1. TbNi4Pb6 (space group I-42m): PBE lattice constant a 6.937 Å, unit cell dimension c 10.05 Å
2. LaYGa2O6 (space group I-42m): SevenNet-l3i5 (machine-learned potential) cell volume per atom 12 Å³/atom
3. m-Li2ZrO3, -1% biaxial strain in the (001) plane: PBE (remark: doubtful) harmonic mean of the directional hole effective masses 1.479 m_e
4. Ta5P6 (space group P6_3/mcm): PBEsol ΔEf -0.6 eV atom⁻¹
5. Ni4GeSi3 (space group P21), at 2 GPa: PBEsol lattice constant a 5.187 Å, lattice parameter b 5.571 Å, unit cell dimension c 6.650 Å, crystal density 6.769 g/cm^3, average nearest-neighbor distance 2.273 Å, shortest Ge–neighbor distance in the first coordination shell 2.319 Å
6. Sn2Si3C4Ge (space group P3m1), -2.25% biaxial strain in the (0001) plane: rev-vdW-DF2 calculated band-gap energy 0.0 eV
7. WMo3Se2Te6 (space group P3m1), +1.5% uniaxial strain along [0001]: HSE06@PBE calculated band-gap energy 0.8 eV
8. MgHf2O5 (space group Cmcm), +1.5% uniaxial strain along [001]: PBE (remark: doubtful) harmonic mean of the directional hole effective masses 1.099 m_e